* ordered PbSe0.5Te0.5 (11-20) surface [R-3m], 8.8 Å slab: DFT (PBE) (remark: doubtful: it includes the strain energy of another functional's geometry) surface energy 0.2 J/m2